Simulation summary

compound & space group & functional & result & measured \\
\hline
beta-BeO & - & r²SCAN shifted to the HSE06 gap & refractive index extrapolated to infinite wavelength 1.66; high-frequency relative permittivity 2.75; n at 589 nm 1.67; birefringence in the long-wavelength limit 0.013; double refraction for 589 nm light 0.013; reciprocal dispersive power 110 & BeO (P63mc): refractive index = 1.71 (average index), size of the birefringence = 0.014 (single crystal); BeO (alpha, P63mc): electronic permittivity = 3 (300 K, approximate) \\
triclinic Li2O3Se & P-1 & r²SCAN+rVV10 shifted to the HSE06 gap & refractive index extrapolated to infinite wavelength 1.73; high-frequency relative permittivity 2.99; n at 589 nm 1.75; birefringence in the long-wavelength limit 0.161; double refraction for 589 nm light 0.172; reciprocal dispersive power 42 & - \\
hexagonal F6GeRb2 & P6_3mc & r²SCAN shifted to the HSE06 gap & refractive index extrapolated to infinite wavelength 1.42; high-frequency relative permittivity 2.03; n at 589 nm 1.43; birefringence in the long-wavelength limit 0.004; double refraction for 589 nm light 0.004; reciprocal dispersive power 110 & F6GeRb2 (phase not stated): refractive index = 1.3961 (at 589 nm, middle principal value) \\
Sr4Al6O12Te & I-43m & r²SCAN shifted to the HSE06 gap & refractive index extrapolated to infinite wavelength 1.72; high-frequency relative permittivity 2.96; n at 589 nm 1.76; reciprocal dispersive power 21; lowest photon energy with direct absorption coefficient α_dir ≥ 1 μm⁻¹ 3.79 eV; theoretical excess of the optical onset over the energy gap 0.03 eV & - \\
CaZnHf2N4 & Cmcm & r²SCAN shifted to the HSE06 gap & refractive index extrapolated to infinite wavelength 2.69; high-frequency relative permittivity 7.24; n at 589 nm 3.00; birefringence in the long-wavelength limit 0.141; double refraction for 589 nm light 0.392; lowest photon energy with direct absorption coefficient α_dir ≥ 1 μm⁻¹ 2.15 eV & - \\
monoclinic RbK3Ag2As2 (rubidium potassium silver arsenide) & Pm & r²SCAN+rVV10 shifted to the HSE06 gap & refractive index extrapolated to infinite wavelength 2.57; high-frequency relative permittivity 6.63; n at 589 nm 3.24; birefringence in the long-wavelength limit 0.421; double refraction for 589 nm light 0.976; lowest photon energy with direct absorption coefficient α_dir ≥ 1 μm⁻¹ 2.15 eV & - \\
triclinic Cl8CsGe2Y & P-1 & r²SCAN+rVV10 shifted to the HSE06 gap & refractive index extrapolated to infinite wavelength 1.83; high-frequency relative permittivity 3.37; n at 589 nm 1.88; birefringence in the long-wavelength limit 0.091; double refraction for 589 nm light 0.104; reciprocal dispersive power 24 & - \\
tetragonal BiAl2S4 (bismuth aluminum sulfide) & P4/nnc & r²SCAN shifted to the HSE06 gap with spin–orbit coupling & refractive index extrapolated to infinite wavelength 2.51; high-frequency relative permittivity 6.30; n at 589 nm 2.80; birefringence in the long-wavelength limit 0.097; double refraction for 589 nm light 0.030; lowest photon energy with direct absorption coefficient α_dir ≥ 1 μm⁻¹ 2.48 eV & - \\
monoclinic Cl4OTlW & C2/m & r²SCAN+U+rVV10 shifted to the HSE06 gap & refractive index extrapolated to infinite wavelength 2.31; high-frequency relative permittivity 5.34; n at 589 nm 2.54; birefringence in the long-wavelength limit 0.163; double refraction for 589 nm light 0.211; lowest photon energy with direct absorption coefficient α_dir ≥ 1 μm⁻¹ 2.32 eV & - \\
monoclinic Ba2F2O2 & C2/m & r²SCAN shifted to the HSE06 gap & refractive index extrapolated to infinite wavelength 1.67; high-frequency relative permittivity 2.77; n at 589 nm 1.68; birefringence in the long-wavelength limit 0.076; double refraction for 589 nm light 0.078; reciprocal dispersive power 58 & - \\
orthorhombic RbLiDy2O4 (rubidium lithium dysprosium oxide) & Cmcm & r²SCAN shifted to the HSE06 gap & refractive index extrapolated to infinite wavelength 1.85; high-frequency relative permittivity 3.41; n at 589 nm 1.87; birefringence in the long-wavelength limit 0.032; double refraction for 589 nm light 0.036; reciprocal dispersive power 43 & - \\
cubic AgAsCs2I6 & Fm-3m & r²SCAN shifted to the HSE06 gap with spin–orbit coupling & refractive index extrapolated to infinite wavelength 2.84; high-frequency relative permittivity 8.07; n at 589 nm 3.81; lowest photon energy with direct absorption coefficient α_dir ≥ 1 μm⁻¹ 1.54 eV; theoretical excess of the optical onset over the energy gap 0.84 eV; lowest photon energy with direct absorption coefficient α_dir ≥ 10 μm⁻¹ 1.81 eV & - \\
monoclinic CaPd3F9 (calcium palladium fluoride) & Cc & r²SCAN shifted to the HSE06 gap & refractive index extrapolated to infinite wavelength 2.02; high-frequency relative permittivity 4.08; n at 589 nm 2.55; birefringence in the long-wavelength limit 0.274; double refraction for 589 nm light 0.736; lowest photon energy with direct absorption coefficient α_dir ≥ 1 μm⁻¹ 2.22 eV & - \\
orthorhombic La2SnO5 (lanthanum tin oxide) & Pbam & r²SCAN shifted to the HSE06 gap & refractive index extrapolated to infinite wavelength 2.10; high-frequency relative permittivity 4.41; n at 589 nm 2.15; birefringence in the long-wavelength limit 0.103; double refraction for 589 nm light 0.103; reciprocal dispersive power 34 & - \\
monoclinic CaSnS2 (calcium tin sulfide) & P2_1/c & r²SCAN shifted to the HSE06 gap & refractive index extrapolated to infinite wavelength 3.05; high-frequency relative permittivity 9.33; n at 589 nm 3.68; birefringence in the long-wavelength limit 0.084; double refraction for 589 nm light 0.357; lowest photon energy with direct absorption coefficient α_dir ≥ 1 μm⁻¹ 1.48 eV & - \\
tetragonal PbGaF5 (lead gallium fluoride) & I4/m & r²SCAN shifted to the HSE06 gap & refractive index extrapolated to infinite wavelength 1.64; high-frequency relative permittivity 2.69; n at 589 nm 1.66; birefringence in the long-wavelength limit 0.012; double refraction for 589 nm light 0.012; reciprocal dispersive power 50 & - \\
C14H14N4O3S & P21 & r²SCAN+rVV10 shifted to the HSE06 gap & refractive index extrapolated to infinite wavelength 1.79; high-frequency relative permittivity 3.22; n at 589 nm 1.84; birefringence in the long-wavelength limit 0.335; double refraction for 589 nm light 0.374; reciprocal dispersive power 22 & - \\
monoclinic LaBiO3 (lanthanum bismuth oxide) & P2_1/m & r²SCAN shifted to the HSE06 gap & refractive index extrapolated to infinite wavelength 2.18; high-frequency relative permittivity 4.73; n at 589 nm 2.25; birefringence in the long-wavelength limit 0.100; double refraction for 589 nm light 0.108; reciprocal dispersive power 23 & - \\
KTP-type AsKO5Sn & - & r²SCAN shifted to the HSE06 gap & refractive index extrapolated to infinite wavelength 1.68; high-frequency relative permittivity 2.84; n at 589 nm 1.71; birefringence in the long-wavelength limit 0.001; double refraction for 589 nm light 0.003; reciprocal dispersive power 45 & - \\
triclinic As2InO7Rb & P-1 & r²SCAN shifted to the HSE06 gap & refractive index extrapolated to infinite wavelength 1.68; high-frequency relative permittivity 2.84; n at 589 nm 1.71; birefringence in the long-wavelength limit 0.010; double refraction for 589 nm light 0.010; reciprocal dispersive power 47 & - \\
rhombohedral RaCeAs2 (radium cerium arsenide) & R-3m & r²SCAN+rVV10 shifted to the HSE06 gap & refractive index extrapolated to infinite wavelength 3.57; high-frequency relative permittivity 12.8; n at 589 nm 3.10; birefringence in the long-wavelength limit 0.318; double refraction for 589 nm light 0.209; lowest photon energy with direct absorption coefficient α_dir ≥ 1 μm⁻¹ 1.20 eV & - \\
Sr3ZnRu2O9 & P21/c & r²SCAN shifted to the HSE06 gap & refractive index extrapolated to infinite wavelength 2.49; high-frequency relative permittivity 6.20; n at 589 nm 2.74; birefringence in the long-wavelength limit 0.023; double refraction for 589 nm light 0.049; lowest photon energy with direct absorption coefficient α_dir ≥ 1 μm⁻¹ 2.71 eV & - \\
C4H10BaN8O6 & P-1 & r²SCAN+rVV10 shifted to the HSE06 gap & refractive index extrapolated to infinite wavelength 1.75; high-frequency relative permittivity 3.06; n at 589 nm 1.82; birefringence in the long-wavelength limit 0.466; double refraction for 589 nm light 0.589; reciprocal dispersive power 9.8 & - \\
trigonal Ba3MnTi2O8 (barium manganese titanium oxide) & P-3m1 & r²SCAN+U shifted to the HSE06 gap & refractive index extrapolated to infinite wavelength 1.96; high-frequency relative permittivity 3.85; n at 589 nm 2.00; birefringence in the long-wavelength limit 0.087; double refraction for 589 nm light 0.092; reciprocal dispersive power 33 & - \\
monoclinic Ca12Co7FeO24 (calcium cobalt iron oxide) & P2 & r²SCAN+U shifted to the HSE06 gap & refractive index extrapolated to infinite wavelength 2.12; high-frequency relative permittivity 4.51; n at 589 nm 2.23; birefringence in the long-wavelength limit 0.216; double refraction for 589 nm light 0.294; lowest photon energy with direct absorption coefficient α_dir ≥ 1 μm⁻¹ 2.78 eV & - \\
alpha-AlH8KN4 & - & r²SCAN shifted to the HSE06 gap & refractive index extrapolated to infinite wavelength 1.56; high-frequency relative permittivity 2.44; n at 589 nm 1.58; birefringence in the long-wavelength limit 0.020; double refraction for 589 nm light 0.026; reciprocal dispersive power 44 & - \\
RbGdMnTe3 & Cmcm & r²SCAN+rVV10 shifted to the HSE06 gap & refractive index extrapolated to infinite wavelength 2.53; high-frequency relative permittivity 6.39; n at 589 nm 2.88; birefringence in the long-wavelength limit 0.217; double refraction for 589 nm light 0.425; lowest photon energy with direct absorption coefficient α_dir ≥ 1 μm⁻¹ 2.45 eV & - \\
Cs2GaSb2 & Pnma & r²SCAN+rVV10 shifted to the HSE06 gap & refractive index extrapolated to infinite wavelength 2.70; high-frequency relative permittivity 7.31; n at 589 nm 3.09; birefringence in the long-wavelength limit 0.830; double refraction for 589 nm light 0.941; lowest photon energy with direct absorption coefficient α_dir ≥ 1 μm⁻¹ 1.53 eV & - \\
orthorhombic Ca2ZnSb2 (calcium zinc antimonide) & Pnma & r²SCAN+rVV10 shifted to the HSE06 gap & refractive index extrapolated to infinite wavelength 3.36; high-frequency relative permittivity 11.3; n at 589 nm 4.28; birefringence in the long-wavelength limit 0.089; double refraction for 589 nm light 0.376; lowest photon energy with direct absorption coefficient α_dir ≥ 1 μm⁻¹ 0.90 eV & - \\
FrNa2SbS4 & I-42m & r²SCAN+rVV10 shifted to the HSE06 gap & refractive index extrapolated to infinite wavelength 1.99; high-frequency relative permittivity 3.97; n at 589 nm 2.07; birefringence in the long-wavelength limit 0.021; double refraction for 589 nm light 0.023; reciprocal dispersive power 16 & - \\
Ag4InF7 & P-1 & r²SCAN shifted to the HSE06 gap & refractive index extrapolated to infinite wavelength 1.81; high-frequency relative permittivity 3.27; n at 589 nm 1.90; birefringence in the long-wavelength limit 0.060; double refraction for 589 nm light 0.149; lowest photon energy with direct absorption coefficient α_dir ≥ 1 μm⁻¹ 2.25 eV & - \\
cubic AlNbO4 (aluminum niobium oxide) & F-43m & r²SCAN shifted to the HSE06 gap & refractive index extrapolated to infinite wavelength 1.54; high-frequency relative permittivity 2.36; n at 589 nm 1.56; reciprocal dispersive power 36; lowest photon energy with direct absorption coefficient α_dir ≥ 1 μm⁻¹ 6.58 eV; theoretical excess of the optical onset over the energy gap 0.00 eV & - \\